DFT results

| Compound | Space group | Functional | Result |
|---|---|---|---|
| K2PdRh2O6 | C2/m | DFT (r2SCAN) | K 3p orbital occupancy per atom 5.9; band center ε_3p − E_VBM of occupied K states -13.67 eV; Pd 4d orbital occupancy per atom 8.0; band center ε_4d − E_VBM of occupied Pd states -4.26 eV; Rh 4d orbital occupancy per atom 7.3; band center ε_4d − E_VBM of occupied Rh states -2.32 eV |
| NdCl₃·6H₂O | P2/c | r2SCAN+rVV10 | Cl 3p orbital occupancy per atom 5.6; band center ε_3p − E_VBM of occupied Cl states -0.48 eV |
| Ag₄AuSn | Amm2 | DFT (r2SCAN) | C44 20.3 GPa; C55 21.3 GPa; C66 24.6 GPa |
| Zn₄Al | I4/m | DFT (r2SCAN) | V/N 15 Å3/atom |
| La₇Pt₂Ag | P4/mbm | DFT (r2SCAN) | formation energy per atom -0.6 eV atom⁻¹ |
| RhNb3Se6 | P6322 | DFT (r2SCAN) | average partial charge on rhodium by Bader partitioning 0.28 e; average partial charge on niobium by Bader partitioning 1.39 e; average partial charge on selenium by Bader partitioning -0.74 e |
| ScPd₂Ga₂ | Pmmn | DFT (r2SCAN) | Sc-site Vzz -1.69 ×10²¹ V/m²; asymmetry parameter of the electric field gradient at Sc 0.74; Sc NQCC (absolute value) 9.00 MHz; position of the highest-frequency peak in the scandium NQR spectrum 1.82 MHz |
| Hf₄C₂BiS | P6̄m2 | DFT (r2SCAN) | Bi 6p orbital occupancy per atom 3.4; DOS-weighted average of E − EF over occupied Bi 6p states -3.84 eV; S 3p orbital occupancy per atom 4.6; DOS-weighted average of E − EF over occupied S 3p states -5.61 eV |
| Ag2Co2GeO6 | C2/m | r2SCAN+U | Ag-site Vzz 10.4 ×10²¹ V/m²; asymmetry parameter of the electric field gradient at Ag 0.46; Co-site Vzz -1.25 ×10²¹ V/m²; asymmetry parameter of the electric field gradient at Co 0.25; Co NQCC (absolute value) 12.7 MHz; position of the highest-frequency peak in the cobalt NQR spectrum 2.70 MHz |
| Cs₃CoI₅ | Pnma | r2SCAN+U+rVV10 | Co-site Vzz 1.62 ×10²¹ V/m²; asymmetry parameter of the electric field gradient at Co 0.17; Co NQCC (absolute value) 16.4 MHz; position of the highest-frequency peak in the cobalt NQR spectrum 3.51 MHz |
| ordered In₀.₂₅Ga₀.₇₅N | P3m1 | DFT (r2SCAN) | bulk modulus divided by modulus of rigidity 1.94; longitudinal wave speed cL 6.83 km s⁻¹; transverse elastic wave velocity vt 3.78 km s⁻¹; Debye-averaged speed of sound 4.21 km s⁻¹; TD 542 K; minimal lattice thermal conductivity (k_min) 1.5 W/mK |
| Er₄RhIn | F4̄3m | DFT (r2SCAN) | reflectance dip wavelength 600 nm; R at the reflectance dip 45 % |